Calculated properties

revTPSS run on Hg₂SeTe (I4̄2d, no. 122) (remark: doubtful: it includes the strain energy of another functional's geometry) finished: energy of formation = -0.12 eV/atom
RPA@r2SCAN run on CaAl₂P₂ (R3̄m, no. 166) finished: energy of formation = -0.91 eV/atom
DFT (r2SCAN) run on Cd₅Hg₃S₈ (P3m1, no. 156) finished: energy of formation = -0.60 eV/atom
BLYP+D3 run on Zn₃In₃As₂PTe₃ (Cm, no. 8) (remark: doubtful: it includes the strain energy of another functional's geometry) finished: energy of formation = -0.45 eV/atom
LAK run on ZnScGaSe₃Te (P1, no. 1) (remark: doubtful: it includes the strain energy of another functional's geometry) finished: energy of formation = -0.97 eV/atom
r2SCAN+D4+SOC run on RbAgSeTe₂ (C2/c, no. 15) (remark: doubtful: it includes the strain energy of another functional's geometry) finished: energy of formation = -0.43 eV/atom
SCAN run on Ga3P2As (I-4m2) (remark: doubtful: it includes the strain energy of another functional's geometry) finished: energy of formation = -0.42 eV/atom
DFT-PBEsol run on BaMgSe₂ (Cmcm, no. 63) finished: energy of formation = -1.63 eV/atom
hybrid DFT (HSE06) run on K₃Na₃H₄F₂ (Cm, no. 8) (remark: doubtful: it includes the strain energy of another functional's geometry) finished: energy of formation = -1.03 eV/atom
r2SCAN+rVV10 run on Hg₅MgSe₂Te₄ (P3m1, no. 156) finished: energy of formation = -0.31 eV/atom
MACE-MPA-0 (machine-learned potential) run on TaPt2 (I4/mmm) finished: energy of formation = -0.76 eV/atom
r2SCAN+SOC run on SrAgIn (C2/m) finished: energy of formation = -0.43 eV/atom
PET-OMAD-S (machine-learned potential) run on RhAl₇ (P4/mmm, no. 123) finished: energy of formation = -0.23 eV/atom
DFT (LDA) run on CaLaNi₂Si₄ (Amm2, no. 38) (remark: doubtful: it includes the strain energy of another functional's geometry) finished: energy of formation = -0.77 eV/atom
optB88-vdW run on Ta₂ZrWC₃ (R3m, no. 160) (remark: doubtful: it includes the strain energy of another functional's geometry) finished: energy of formation = -0.56 eV/atom
PET-OMat-S (machine-learned potential) run on NaMg₂AlS₄ (I4̄2m, no. 121) finished: energy of formation = -1.31 eV/atom
GAM run on BaCa₄Mg (P4/mmm, no. 123) finished: energy of formation = 0.02 eV/atom
mBEEF run on SrCaCd (P4/nmm, no. 129) finished: energy of formation = -0.25 eV/atom
AM05 run on Ca2Tl3Al (Cm) (remark: doubtful: it includes the strain energy of another functional's geometry) finished: energy of formation = -0.26 eV/atom
MS-PBEl run on TiTaRe₂Mo₄ (R3̄m, no. 166) (remark: doubtful: it includes the strain energy of another functional's geometry) finished: energy of formation = -0.17 eV/atom
PET-OMat-S (machine-learned potential) run on NbPt₂Se₃Te₃ (P3m1, no. 156) (remark: doubtful: it includes the strain energy of another functional's geometry) finished: energy of formation = -0.39 eV/atom
MACE-MPA-0 (machine-learned potential) run on AgCu₅ (P4/mmm, no. 123) finished: energy of formation = 0.05 eV/atom
SevenNet-0 (machine-learned potential) run on Ta2NiAu (P4mm) (remark: doubtful: it relaxed to a cell whose proportions differ from the given one's by over 8%) finished: energy of formation = -0.21 eV/atom
DFT (r2SCAN) run on Lu2Zr2O7 (C2/m) finished: energy of formation = -3.69 eV/atom
SOGGA run on Hg₄O₂TeS (Cm, no. 8) finished: energy of formation = -0.15 eV/atom
MS-B86bl run on TiMoHfC₃ (P3m1, no. 156) finished: energy of formation = -0.07 eV/atom
hybrid DFT (HSE06) run on CoPt₃ (I4/mmm, no. 139) finished: energy of formation = -0.30 eV/atom
DFT (r2SCAN) run on Ba₆TiO₈ (Fm3̄m, no. 225) finished: energy of formation = -2.93 eV/atom
DFT (LDA) run on Li₂AgAuHfS₄ (I222, no. 23) finished: energy of formation = -1.01 eV/atom
LAK run on InYTe₂ (R3m, no. 160) (remark: doubtful: it includes the strain energy of another functional's geometry) finished: energy of formation = -1.08 eV/atom
hybrid DFT (HSE06) run on Zr₂Cu₃In₂ (R3̄m, no. 166) finished: energy of formation = -0.09 eV/atom
hybrid DFT (HSE06) run on Sn₂SiGe₂ (R3m, no. 160) finished: energy of formation = 0.12 eV/atom